formula	functional	shortest bond from adsorbate C to surface Rh [Å]	shortest bond from adsorbate H to surface Rh [Å]	C-H bond length within the adsorbate [Å]	longest C-C bond length within the adsorbate [Å]
CH3CH2CH2CH adsorbed on Rh(100)	rev-vdW-DF2	2.04	1.90	1.25	1.54